According to r2SCAN+rVV10 shifted to the HSE06 gap, Y2SiI2 (space group R-3m) has an ordinary index no at 589 nm (E ⊥ c) of 1.86 and a c-axis refractive index at 589 nm of 3.30. According to r2SCAN meta-GGA, Ca3H2Pb (space group Cmcm) has an elastic constant C44 of 31.2 GPa, an elastic constant C55 of 38.8 GPa and an elastic constant C66 of 23.8 GPa. At the r2SCAN meta-GGA level, Rh2Te3 (space group R-3c) shows a density of states at the Fermi level with spin-orbit coupling of 0.34 per eV per atom. At the r2SCAN meta-GGA level, InNbZn2 (space group P4/mmm) shows an elastic constant C11 of 224 GPa, an elastic constant C12 of 87.7 GPa, an elastic constant C13 of 74.3 GPa, an elastic constant C33 of 206 GPa, an elastic constant C44 of 78.9 GPa and an elastic constant C66 of 86.8 GPa. At the r2SCAN meta-GGA level, CuMgPtZn (space group I-4m2) shows an ε2 at 3 eV excluding the intraband (Drude) term of 11 and an ε2 at 5 eV excluding the intraband (Drude) term of 6.1. At the r2SCAN meta-GGA level, CeCsF6Rb (space group P-31c) shows a mean Cs Bader volume of 38.1 Å³, a mean Rb Bader volume of 27.0 Å³, a mean Ce Bader volume of 16.0 Å³ and a mean F Bader volume of 19.2 Å³. According to r2SCAN+rVV10, HgI6Sb2 (space group P-31m) has an energy above hull (E_hull) of 94 meV atom⁻¹, an E_coh of 1.92 eV/atom, a density of 4.90 g cm⁻³ and a ΔEf with SOC of -0.226 eV/atom. At the r2SCAN meta-GGA level, Ce2N6NpZr (space group P21/c) shows a mean Ce Bader volume of 16.7 Å³, a mean Np Bader volume of 14.2 Å³, a mean Zr Bader volume of 10.7 Å³ and a mean N Bader volume of 13.4 Å³. At the r2SCAN meta-GGA level, Mn2PuS4 (space group Cmcm) shows a volume magnetization μ0M of 1.20 T and a spin polarisation P(EF) of 100 %. At the r2SCAN+rVV10 level, K2La2S6Sn (space group C2/m) shows a mean K Bader volume of 22.3 Å³, a mean La Bader volume of 21.4 Å³, a mean Sn Bader volume of 15.2 Å³ and a mean S Bader volume of 34.9 Å³. According to r2SCAN meta-GGA, AgGa3La2Pt4 (space group P-4m2) has a cell volume per atom of 19.7 Å³ per atom. At the r2SCAN+rVV10 level, La3GaBr3 (space group Pm-3m) shows a N(EF) of 0.23 per eV per atom. At the r2SCAN+rVV10 level, Cl6Cu2HgK2 (space group C2/m) shows an energy separation ΔE to the next valence band of 0.06 eV. At the r2SCAN meta-GGA level, CuO5OsPb (space group C2/c) shows a net spin moment of 0.00 μB per atom. According to r2SCAN meta-GGA, LaYPd4Ge2 (space group P-6m2) has an occupation n_5d per La atom of 1.9, a band center ε_5d − EF of occupied La states of -2.59 eV, an occupation n_4f per La atom of 0.2, a band center ε_4f − EF of occupied La states of -2.21 eV, an occupation n_4d per Y atom of 1.9 and a band center ε_4d − EF of occupied Y states of -2.81 eV. At the r2SCAN meta-GGA level, Hf2PdPt3 (space group P4mm) shows an ε2 at 0.5 eV excluding the intraband (Drude) term of 30, an ε2 at 0.75 eV excluding the intraband (Drude) term of 22, an ε2 at 1 eV excluding the intraband (Drude) term of 18, an ε2 at 1.25 eV excluding the intraband (Drude) term of 22, an ε2 at 1.5 eV excluding the intraband (Drude) term of 17 and an ε2 at 2 eV excluding the intraband (Drude) term of 11.